Task: estimate the rev-vdW-DF2 result for the (10-10) face of ruthenium with one gallium atom incorporated substitutionally in its first atomic layer.
Answer: Δz of Ga from the topmost clean-surface atoms (positive outward) 0.13 Å, displacement Δr of Ga from its nominal lattice site 0.13 Å, minimum Ga–Ru interatomic distance 2.65 Å, Bader charge of the gallium atom 0.26 e and maximum host-atom displacement 0.06 Å

Q: What does GGA-PBEsol give for the band of the symmetric Si-H stretch of SiH2 bonded to Cl and Ge (one mode per cell) at the reacting site after the step SiH2Cl2(g) → SiH2Cl* + Cl* (at the two atoms of one dimer (bare Si and bare Ge)) on otherwise H-passivated Si(001)-(2×1) surface (slab model with a cell area of 2.4 nm²) (remark: not checked against measurements; the product may have lower forms; rough, from few k-points)?
A: The IIR per cell (in-plane, x + y) is 130 km/mol.

Task: estimate the rev-vdW-DF2 result for the reaction Al(Me-amd)Cl* → AlCl* + Me-amd* on Al/Rh-terminated RhAl(110) (Me-amd: N,N'-dimethylacetamidinate).
Answer: breaking Al-N bond distance at the TS 2.77 Å, imaginary frequency of the transition state (magnitude, rigid slab) 70 cm-1, net atomic Bader charges summed over the adsorbate in the transition state 0.04 e and zero-point energy correction to the forward activation energy -0.01 eV

Q: What does HISS give for vacant O site near the boundary between Al2O3 and GaN(0001) (1.1 Å into amorphous Al2O3 from interface 2 (N face, (000-1), of GaN), site bonded to 3 Al, EF at the GaN VBM, relative to O2 molecules) (remark: one site in one model; not checked against measurements)?
A: The defect formation energy in charge state +1 is 4.56 eV.

Q: What does PBE0-D3(BJ)/SMD//B3LYP-D4 with 12 explicit outer waters give for aqueous-phase ligand substitution ([Cu(H2O)4]⁺ + C2H7NO → [Cu(C2H7NO)(H2O)]⁺ + 3 H2O) (ligand, in any protonation state: ethanolamine) (remark: the same calculation in ωB97M-V/SMD missed its lab check; the method's mean absolute error on like measurements is 2.2 log units)?
A: The log10 of the association constant at 25 °C is 4.2.

Task: estimate the harmonic transition-state theory on rev-vdW-DF2 result for the reaction MoO2Cl2* → MoOCl2* + O* on Mo(110) precovered with 10.7 Si per nm² (1.12 nm² cell) (remark: this method missed its lab check on clean surfaces' barriers; the barrier may be too high, as the path starts above the reactants' lowest state; the saddle has no imaginary mode on a rigid slab; the surface itself rearranges; may be too fast, as any rise to the separated fragments isn't counted).
Answer: log₁₀ of the surface reaction probability per collision from the gas phase at 300 °C 0.0

Task: estimate the harmonic transition-state theory on RPBE//rev-vdW-DF2 result for the dissociation of adsorbed CH3CH2CHC to adsorbed CH3CHCHC and H on Sc/Si-terminated ScSi(010) (unit cell with c < a < b) (remark: the program warned about an electronic state).
Answer: log10 of the forward rate coefficient in s⁻¹ at 200 °C 5.2, log10 of the forward rate coefficient in s⁻¹ at 300 °C 6.6, log10 of the forward rate coefficient in s⁻¹ at 400 °C 7.6 and 300 °C reverse rate constant per site at unit coverages, log10(k/s⁻¹) 5.0

Q: What does HSE06 on r²SCAN geometries give for a Zn atom (bonded to 5 O; 3.84 Å from the defect) at an O vacancy (charge 0; the missing O was bonded to 3 In; nearest metals In at 2.0 Å, Zn at 2.2 Å, In at 2.4 Å, In at 2.5 Å and In at 2.9 Å) in amorphous mixed oxide of indium, gallium and zinc in the atomic proportions 5:1:3 (remark: such values missed their lab check; a learned potential made the glass; the structure isn't a minimum in HSE06; it may ionize in a larger cell)?
A: The electric quadrupole interaction constant C_Q(⁶⁷Zn) is 14.5 MHz.

Task: estimate the a collision-limit estimate on ωB97M(2)//PBE0-D3(BJ) result for the gas-phase reaction WOF4(AsH3) → WOF4 + AsH3 (remark: not checked against measurements).
Answer: common logarithm of an upper bound on the high-pressure-limit rate constant in s⁻¹ at 200 °C 11.7, common logarithm of an upper bound on the high-pressure-limit rate constant in s⁻¹ at 300 °C 12.4 and common logarithm of an upper bound on the high-pressure-limit rate constant in s⁻¹ at 400 °C 13.0

Q: What does r²SCAN+rVV10 give for tetragonal (P42/nmc) ZrO2 with Sm on 12.5% of the cation sites and compensating vacancies on 3.12% of the O sites (stress-free, one quasi-random Zr28Sm4O62 cell) (remark: this method missed its lab check; a more distorted form of the stress-free polar phase is lower)?
A: The energy relative to the polar orthorhombic Pca2_1 phase is -56.3 meV per formula unit.

Q: What does ωB97M-V//ωB97X-D3(BJ) give for the dipolar dissociation (DD) channel e⁻ + LaCl2(SH) → Cl⁻ + [LaCl(SH)]⁺ + e⁻ (gas phase) (remark: not checked against measurements)?
A: The 0 K thermochemical threshold energy is 7.53 eV.

Q: What does r²SCAN+rVV10 give for Ge_B–V_N complex in free-standing monolayer h-BN (remark: a lower bound, as the guest's own compounds aren't counted; not checked against measurements)?
A: The energy of formation when neutral, boron-rich, taking germanium from its diamond-structure crystal is 5.73 eV and the energy of formation when neutral, nitrogen-rich, taking germanium from its diamond-structure crystal is 5.73 eV.

Q: What does transition-state theory on HSE06-D3(BJ)//r²SCAN+rVV10 give for the reaction N-H* + Ru(tmm)(CO)3 → N-Ru(CO)3(tmm·H)* (Ru(tmm)(CO)3 = tricarbonyl(trimethylenemethane)ruthenium) at a full inhibitor layer of 2,2,6,6-tetramethyl-3,5-heptanedione (enol) (bound by Hthd + NH2* → C11H19O2* + NH3; 1.7 per nm²), less one molecule per cell, on a-Si3N4 with an areal density of 4.3 per nm² for NH2 and 4.3 per nm² for NH (1.16 nm² periodic slab, gas held at 10 Pa) (remark: not checked against measurements; from a constrained structure, not a true saddle; its edge-sharing tetrahedra may be unusually reactive; one patch of a glass that a learned potential made; the product can fall back, so it assumes a further step that takes 1 s; the reference layer relaxed to a lower form; the slab has a lower form; the true top may be higher; with estimated vibrations)?
A: The log10 of the net rate per site in s⁻¹ at 150 °C, ignoring competing reactions is -11.9, the log10 of the net rate per site in s⁻¹ at 250 °C, ignoring competing reactions is -12.2 and the log10 of the net rate per site in s⁻¹ at 350 °C, ignoring competing reactions is -12.4.

Task: estimate the CCSD(T)//ωB97X-D3(BJ) result for the gas-phase bond fission of HfCl3Br yielding HfCl2Br + Cl (remark: not checked against measurements).
Answer: dissociation energy at 0 K 5.19 eV

Q: What does B3LYP-D4/C-PCM with no outer waters give for [Fe(CN)5(H2O)]2− in water (octahedral, doublet, ligand bound by 5 C; ligand, in any protonation state: cyanide)?
A: The distance from Fe to the nearest C donor atom of the ligand is 1.917 Å, the longest bond length from Fe to the ligand's C is 1.965 Å and the length of the Fe–O(aqua) bond is 2.038 Å.

Task: estimate the harmonic transition-state theory on RPBE//rev-vdW-DF2 result for the reaction Mo(C6H6)2* → Mo(cyclo[CCHCHCHCHCH])(C6H6)* + H* on Si-terminated tetragonal MoSi2(112) (remark: the barrier may be too low, as DFT didn't follow the whole path; no saddle, as the path falls straight to the products; the reactant is unbound in this method, so this means little).
Answer: log10 of the forward rate coefficient in s⁻¹ at 200 °C 9.4, log10 of the forward rate coefficient in s⁻¹ at 300 °C 9.9 and log10 of the forward rate coefficient in s⁻¹ at 400 °C 10.3

Task: estimate the r²SCAN on r²SCAN+rVV10 geometries result for a surface Al atom (bonded to 4 O, and to C of the adsorbate; 0.9 Å below the adsorbate-free surface's top heavy atom) beside reacted AlMe3 (split into C2H6Al (on Al and O) and CH3 (on Al)) on bare a-Al2O3 (θ = 0.90 nm⁻²) (remark: one small patch, and a learned potential made the glass; other products may be lower).
Answer: Bader effective charge of aluminum in the ground state 2.44 e and QTAIM charge of Al in the presence of the core hole, including the hole's charge 2.76 e

Q: What does rev-vdW-DF2 give for hafnium tetraiodide (C2/c, monoclinic) (remark: not checked against measurements; has imaginary modes)?
A: The ΔfH at T = 298 K, harmonic, referenced to Hf(s) + I2(g) at p(I2) = 1 bar is -1.198 eV atom⁻¹.

Task: estimate the RPBE on r²SCAN+rVV10 geometries result for one Ta atom on free-standing monolayer 1H-MoSe2 with O in place of one Se of the upper face (remark: the same calculation in r2SCAN+rVV10 missed its lab check; the atom pulls one of the sheet's from its place).
Answer: energy at the top of the pass-through barrier, relative to the atom far from the sheet -2.91 eV and energy of the penetration transition state referenced to the adatom on the pristine sheet -1.20 eV

Q: What does PBE0-D3(BJ) on r²SCAN+rVV10 geometries give for the reaction Si-N + HBr → Si-Br + H-N of one molecule with one Si-N bond in hydrogenated amorphous silicon carbonitride (SiCN:H) with 39% H (modelled as Si36N22C28H54) (at one 1.76 Å bond picked as typical, with the attacked Si bonded to 1 H, 1 N and 2 C, and the leaving N to 3 Si at angles of 106° and 117° to the bond) (remark: barely checked against measurements; the glass is a bond-switching model; probably about 0.2 eV too low, to judge by coupled cluster on molecules; the highest of 2 saddles; next to no barrier is left with zero-point energy)?
A: The energy barrier relative to the most stable pre-reaction complex at the bond is 0.02 eV.

Q: What does GGA-PBEsol give for the band of the bend of OH bonded to Si (the lower in wavenumber of 2 such; one mode per cell) at the reacting site before the step O-H* + SiPh(OMe)3 → O-SiPh(OMe)2* + MeOH on OH-terminated α-cristobalite SiO2(101) with 4.9 single Si-OH groups per nm² (slab model with a cell area of 1.6 nm²) (remark: such values missed their lab check in r2SCAN+rVV10)?
A: The harmonic normal-mode frequency is 922 cm-1.

Q: What does rev-vdW-DF2 give for solid Cu(C15H21N2)2 (C15H21N2 has SMILES CN=C(C=C(C)[N-]CC(C)C)c1ccccc1) (crystalline molecular solid, C2/c symmetry, primitive-cell Z = 2) (remark: this method missed its lab check on differences between like compounds)?
A: The zero-point contribution to ΔH_sub is -8.3 kJ/mol.

Q: What does HSE06 on r²SCAN geometries give for an In atom (bonded to 4 O; to 5 O without the defect; 2.44 Å from the defect) at an O vacancy (charge +2; the missing O was bonded to 3 In and 1 Zn; nearest metals Zn at 1.9 Å, In at 2.1 Å, In at 2.4 Å, In at 2.9 Å and In at 3.3 Å) in amorphous oxide of In and Zn in the atomic ratio 2:1 (remark: such values missed their lab check, which had only other elements; a learned potential made the glass; includes a lasting rearrangement of the glass)?
A: The ¹¹⁵In nuclear quadrupole coupling constant (C_Q) is -266 MHz.

Q: What does ωB97M-V//ωB97X-D3(BJ) give for the gas-phase dissociation GaCl2(NH2)⁺ → GaCl2 + NH2⁺ (remark: not checked against measurements)?
A: The D(0 K) is 4.96 eV.